Task: estimate the DFT-r2SCAN result for V4InC2S (P-6m2, no. 187).
Answer: universal elastic anisotropy index 0.17

Task: estimate the DFT-r2SCAN result for Ba6IrPdAg2 (R3, no. 146).
Answer: principal EFG component V_zz at the Ir site -1.04 ×10²¹ V/m², η_Q(Ir) 0.00, Ir quadrupolar coupling constant C_Q (absolute value) 20.6 MHz and highest ν_NQR(Ir) 10.3 MHz

Q: What does r2SCAN+SOC give for NaMnCrCl6 (P-31c, no. 163)?
A: The MAE density is -0.036 MJ/m³ and the E_MAE is -0.023 meV per magnetic atom.

Q: What does HSE06+SOC give for Ag4(SO4)Te (P213)?
A: The intrinsic carrier density at 900 K is 3.6e+15 per cm³.

Task: estimate the DFT-r2SCAN result for Rb2BaOsO4 (I-4, no. 82).
Answer: principal EFG component V_zz at the Os site 31.4 ×10²¹ V/m² and η_Q(Os) 0.00

Q: What does r2SCAN+SOC give for holes in Hf2CuGe4 (Cmcm) (remark: The undoped crystal's own electrons and holes change the coefficient by 10 μV/K or more up to 10²¹ per cm³ at 300 K, up to 10²¹ at 600 K and up to 10²¹ at 900 K, and the second set's often at heavier doping and lower temperature too. Those values hang on the overlap, and on giving electrons and holes the same relaxation time)?
A: The thermopower at 300 K for a doping level of 1e+18 cm⁻³ is 6 μV K⁻¹, the thermopower at 300 K for a doping level of 1e+19 cm⁻³ is 6 μV K⁻¹, the thermopower at 300 K for a doping level of 1e+20 cm⁻³ is 6 μV K⁻¹ and the thermopower at 300 K for a doping level of 1e+21 cm⁻³ is 2 μV K⁻¹.

Task: estimate the DFT-r2SCAN result for a v_Al^{×} center in B2 nickel monoaluminide (Pm-3m, no. 221) (under aluminum-rich conditions) (remark: ends as Ni on Al's site beside a vacancy of Ni).
Answer: change in net magnetic moment 0.0 μB

Task: estimate the DFT-r2SCAN result for Ir-193 Moessbauer spectrometry of K3IrF7 (Cm, no. 8).
Answer: Mössbauer quadrupole splitting of iridium -6.31 mm/s, principal EFG component V_zz at the Ir site -40.8 ×10²¹ V/m² and η_Q(Ir) 0.15

Task: estimate the DFT-r2SCAN result for Ir-193 Moessbauer spectrometry of ZrIr4Ga3 (P4/mmm, no. 123).
Answer: Mössbauer quadrupole splitting of iridium 1.71 mm/s, principal EFG component V_zz at the Ir site 10.6 ×10²¹ V/m² and η_Q(Ir) 0.55

Q: What does r2SCAN shifted to the HSE06 gap give for Li3RhH4 (Cmcm, no. 63)?
A: The absorption coefficient at 589 nm from direct transitions is 28 per μm.

Task: estimate the DFT-r2SCAN result for YMg4Au2 (P42/mnm, no. 136).
Answer: principal EFG component V_zz at the Au site 5.85 ×10²¹ V/m², η_Q(Au) 0.66, Au quadrupolar coupling constant C_Q (absolute value) 77.4 MHz and highest ν_NQR(Au) 41.4 MHz

Task: estimate the DFT-r2SCAN result for LiIrF5 (C2/c, no. 15).
Answer: unsigned on-site spin magnetic moment (Ir, w/ SOC) 0.33 μB

Q: What does r2SCAN+SOC give for MnNiRh6 (P4/mmm, no. 123)?
A: The orbital contribution to the Mn magnetic moment with spins oriented along the c axis is 0.023 μB and the local orbital moment on Mn for spin quantisation along the a axis is 0.029 μB.

Task: estimate the r2SCAN with HSE06 band edges result for a Nb_In center in indium niobate (C2/m, no. 12) (at the defect's most favorable μ limit).
Answer: formation energy (charge +2, Fermi level at VBM) -6.75 eV, formation energy (charge +1, Fermi level at VBM) -2.93 eV, formation energy (charge 0, Fermi level at VBM) 1.25 eV and formation energy (charge -1, Fermi level at VBM) 6.10 eV

Q: What does DFT-r2SCAN give for Ir-193 Moessbauer spectrometry of Mg2IrAl3 (R-3m, no. 166)?
A: The Mössbauer quadrupole splitting of iridium is -0.93 mm/s, the principal EFG component V_zz at the Ir site is -6.01 ×10²¹ V/m² and the η_Q(Ir) is 0.00.

Q: What does HSE06+SOC give for electrons in Sc4Zr3O12 (P1)?
A: The maximum power factor per unit relaxation time (PF/τ) at 600 K is 6.8 ×10¹⁰ W/(m K² s) and the maximum power factor per unit relaxation time (PF/τ) at 900 K is 8.5 ×10¹⁰ W/(m K² s).

Task: estimate the r2SCAN with HSE06 band edges result for a Hf_Mg center in MgHf2O5 (Cmcm, no. 63).
Answer: ZPL position for hole capture by a center of charge 0 5.15 eV, d_FC (hole capture, initial charge state 0) 1.47 eV, mean phonon energy ħω for hole capture at q = 0 45 meV, classical barrier height E_b for nonradiative h⁺ capture at q = 0 2.29 eV, photoluminescence peak energy for radiative recombination of a valence-band hole with the defect in charge state 0 3.67 eV and emission FWHM at 300 K for hole capture in charge state 0 0.73 eV

Q: What does r2SCAN shifted to the HSE06 gap give for Ra2CaPuO6 (C2/m)?
A: The refractive index at 589 nm normal to the ab plane is 2.03, the index of refraction for b-polarized light (589 nm) is 2.07 and the n (E ∥ a, λ = 589 nm) is 2.07.

Task: estimate the DFT-r2SCAN result for Au-197 Moessbauer spectrometry of Mg2Pd3Au2 (C2/m, no. 12).
Answer: Mössbauer quadrupole splitting of gold 1.20 mm/s, principal EFG component V_zz at the Au site 11.3 ×10²¹ V/m² and η_Q(Au) 0.06

Q: What does DFT-r2SCAN give for La2AuGa10 (I4/mmm)?
A: The principal EFG component V_zz at the Au site is 4.38 ×10²¹ V/m² and the η_Q(Au) is 0.00.

Q: What does r2SCAN+rVV10 give for a film of NaRhO2(10-11) on Ga2S3(010)?
A: The work of separation is 0.91 J/m^2 and the interface dipole (ID) is -2.23 eV.

Q: What does DFT-r2SCAN give for Pt2TaAl (P4/mmm, no. 123)?
A: The principal EFG component V_zz at the Pt site is 0.93 ×10²¹ V/m², the η_Q(Pt) is 0.00 and the highest ν_NQR(Ta) is 87.0 MHz.

Q: What does DFT-r2SCAN give for Ca3Al2As4 (C2/c, no. 15)?
A: The polaronic electron mass is 1.5 m0.

Q: What does r2SCAN+rVV10 give for sodium trichloromercurate (Pnma, no. 62)?
A: The Hg quadrupolar coupling constant C_Q (absolute value) is 389 MHz and the highest ν_NQR(Hg) is 194 MHz.

Task: estimate the DFT-HSE06 result for Fr2Fe2Cl7 (Cm, no. 8).
Answer: calculated smallest direct gap 1.98 eV

Task: estimate the DFT-r2SCAN result for SrP8N14 (Cmcm).
Answer: dimensionless Fröhlich hole–phonon coupling constant 3.35, polaronic binding energy of a hole 280 meV and hole polaron effective mass 9.0 m0

Q: What does DFT-r2SCAN give for Ir-193 Moessbauer spectrometry of CaGeIrO6 (P-31c, no. 163)?
A: The Mössbauer quadrupole splitting of iridium is 0.89 mm/s, the principal EFG component V_zz at the Ir site is 5.75 ×10²¹ V/m² and the η_Q(Ir) is 0.17.

Task: estimate the DFT-r2SCAN result for K2AmTeO6 (Fm-3m, no. 225).
Answer: average Bader volume of K 16.9 Å3, average Bader volume of Am 15.4 Å3, average Bader volume of Te 8.5 Å3 and average Bader volume of O 14.0 Å3

Q: What does r2SCAN with HSE06 band edges give for a H_i center in Ba5SrO6 (C2/m, no. 12) (at the defect's most favorable μ limit)?
A: The formation energy (E_F = E_g/2) is 0.38 eV.

Task: estimate the DFT-r2SCAN result for Sr5Si2Sb (I4/mcm).
Answer: occupation n_3p per Si atom 4.0, Si 3p-band center vs. VBM (occupied states) -1.58 eV, occupation n_5s per Sb atom 1.8, Sb 5s-band center vs. VBM (occupied states) -9.14 eV, occupation n_5p per Sb atom 4.9 and Sb 5p-band center vs. VBM (occupied states) -2.32 eV

Task: estimate the HSE06+SOC result for conduction electrons in orthorhombic iron ditelluride.
Answer: thermopower at 900 K for a doping level of 1e+18 cm⁻³ -556 μV K⁻¹, thermopower at 900 K for a doping level of 1e+19 cm⁻³ -631 μV K⁻¹, thermopower at 900 K for a doping level of 1e+20 cm⁻³ -437 μV K⁻¹ and thermopower at 900 K for a doping level of 1e+21 cm⁻³ -248 μV K⁻¹

Q: What does DFT-r2SCAN give for Sc12Pt6Bi (Im-3, no. 204)?
A: The principal EFG component V_zz at the Pt site is -43.4 ×10²¹ V/m² and the η_Q(Pt) is 0.90.